Simulation summary

monoclinic Li3LaAt6 (space group No. 5), point defect Va_Li^0 (site 3 of 3), 30-atom simulation cell, with respect to the elemental phases
functional: PET-MAD-S 1.6 (machine-learned potential)
ΔEf: 2.56 eV

trigonal Hf5ZrC2N4 (space group No. 164), point defect Va_Hf^0 (site 1 of 3), 36-atom simulation cell, with respect to the elemental phases
functional: r2SCAN-L
remark: doubtful: it includes the strain energy of another functional's geometry
ΔEf: 1.89 eV

hexagonal Hf4SnC2Bi (space group No. 187), point defect O_i^0, 32-atom simulation cell, with respect to the elemental phases
functional: HSE06
remark: doubtful: it includes the strain energy of another functional's geometry
ΔEf: -2.08 eV

TlMnSbI6 (space group P312), neutral I vacancy, 27-atom cell, from the pure elements
functional: r2SCAN+rVV10
ΔEf: 2.18 eV

tetragonal LaYCu2O2Te2 (space group No. 99), point defect Va_La^0, 32-atom simulation cell, with respect to the elemental phases
functional: HSE06
remark: doubtful: it includes the strain energy of another functional's geometry
ΔEf: 8.01 eV

rhombohedral Ga4N3P (space group No. 160), point defect Va_Ga^0 (site 2 of 4), 32-atom simulation cell, with respect to the elemental phases
functional: OFR2
remark: doubtful: it includes the strain energy of another functional's geometry
ΔEf: 4.68 eV

monoclinic Al5As3Se3 (space group No. 6), point defect Va_Al^0 (next to 4 As), 33-atom simulation cell, with respect to the elemental phases
functional: r2SCAN
ΔEf: 4.61 eV

monoclinic MgCdIn4O8 (space group No. 12), point defect Va_O^0 (next to 1 Cd, 2 In and 1 Mg), 28-atom simulation cell, with respect to the elemental phases
functional: PBEsol
ΔEf: 3.28 eV

Hf4GeSi (space group I422), neutral Ge-on-Si antisite, 24-atom cell, from the pure elements
functional: r2SCAN
ΔEf: 0.17 eV

tetragonal ScPd12Sn3 (space group No. 123), point defect Va_Sn^0 (site 1 of 2), 32-atom simulation cell, with respect to the elemental phases
functional: r2SCAN-L
remark: doubtful: it includes the strain energy of another functional's geometry
ΔEf: 3.04 eV

trigonal HfTiPtS6 (space group No. 156), point defect Pt_i^0, 36-atom simulation cell, with respect to the elemental phases
functional: optB88-vdW
remark: doubtful: it includes the strain energy of another functional's geometry
ΔEf: 0.76 eV

Nb3Pd (space group Pm-3n), neutral H interstitial, 32-atom cell, Nb-rich
functional: r2SCAN+SOC
remark: doubtful: it includes the strain energy of another functional's geometry
ΔEf: -0.08 eV

rhombohedral Mg4AuSn (space group No. 166), point defect O_i^0, 24-atom simulation cell, with respect to the elemental phases
functional: LAK
remark: doubtful: it includes the strain energy of another functional's geometry
ΔEf: -3.20 eV

orthorhombic Pd5Au2Cu (space group No. 55), point defect Pd_Cu^0, 32-atom simulation cell, with respect to the elemental phases
functional: PET-OMAD-S (machine-learned potential)
ΔEf: 0.19 eV

tetragonal Sr3AsClBr2 (space group No. 123), point defect Cl_i^0, 28-atom simulation cell, with respect to the elemental phases
functional: optPBE-vdW
remark: doubtful: it includes the strain energy of another functional's geometry
ΔEf: -1.71 eV

Au4Zn3In (space group P4/mmm), neutral Zn vacancy (site 2 of 3), 32-atom cell, from the pure elements
functional: PBEsol
ΔEf: 0.54 eV

Mg2HfO4 (space group I41/amd), neutral O vacancy, 28-atom cell, from the pure elements
functional: r2SCAN
remark: doubtful: two programs disagree under PBEsol
ΔEf: 7.19 eV

V3O7 (space group Pmmn), neutral V vacancy (7-fold site), 40-atom cell, V-rich
functional: r2SCAN+D3(BJ)
remark: doubtful: it includes the strain energy of another functional's geometry
ΔEf: 9.70 eV

trigonal LaZrNi2Ge2 (space group No. 164), point defect Va_Ge^0, 24-atom simulation cell, with respect to the elemental phases
functional: PET-OMat-S (machine-learned potential)
ΔEf: 2.77 eV

Zn3Se2Te (space group P3m1), neutral Se-on-Te antisite, 24-atom cell, from the pure elements
functional: LDA
remark: doubtful: it includes the strain energy of another functional's geometry
ΔEf: -0.39 eV

monoclinic TiSn2TaSe8 (space group No. 12), point defect Sn_Se^0 (site 3 of 4), 24-atom simulation cell, with respect to the elemental phases
functional: SCAN+rVV10
remark: doubtful: it includes the strain energy of another functional's geometry
ΔEf: 1.35 eV

cubic Cu4SnSb (space group No. 216), point defect Va_Sn^0, 24-atom simulation cell, with respect to the elemental phases
functional: PET-OMat-S (machine-learned potential)
ΔEf: -0.21 eV

triclinic Zr5N2 (space group No. 2), point defect Va_Zr^0 (site 1 of 3), supercell size: 28 atoms, chemical potential limit: N-rich
functional: r2SCAN+D3(BJ)-ATM
ΔEf: 2.28 eV

rhombohedral Zr3TiNb3N8 (space group No. 166), point defect Va_N^0 (6-fold site), 30-atom simulation cell, with respect to the elemental phases
functional: HSE06
remark: doubtful: it includes the strain energy of another functional's geometry
ΔEf: 2.46 eV